Formula, Symmetry, Case, Method, Remark, Isotropic ⁷³Ge hyperfine constant [MHz], Uniaxial part (A∥ − A_iso)/2 of the Ge-73 hyperfine tensor [MHz]
diamond-cubic Ge, Fd-3m, "Mn on Ge's site, at the measured lattice, charge -1, spin 2, about Cs symmetry, nucleus: Ge with 4 Ge at 2.43 to 2.46 Å, 4.02 Å from the atom with the most spin, mean of 2 alike", DD-PBE0 on HSE06 geometries, the isotropic part lacks core polarization, -3.94, -0.16
α-quartz GeO2, P3121, "F on O's site next to Y on Ge's site, charge +1, spin 1/2, about C1 symmetry, nucleus: Ge with 4 O at 1.71 to 1.77 Å, 4.03 Å from the atom with the most spin", HSE06, the isotropic part lacks core polarization, 0.85, -0.06